DFT results

Sr2Pt5Ge3 (space group Ibam) by r²SCAN -> average Sr Bader charge 1.46 e, average Pt Bader charge -0.86 e, average Ge Bader charge 0.46 e
NbCoAs (space group Pnma) by r²SCAN -> average Nb Bader charge 1.13 e, average Co Bader charge -0.15 e, average As Bader charge -0.98 e
Y$_{2}$AuO$_{4}$ (space group I4/mmm) by r²SCAN -> average Y Bader charge 2.24 e, average Au Bader charge 0.75 e, average O Bader charge -1.31 e
SrLaY2S4 (space group P2/m) by r²SCAN -> average Sr Bader charge 1.40 e, average La Bader charge 1.51 e, average Y Bader charge 1.81 e, average S Bader charge -1.63 e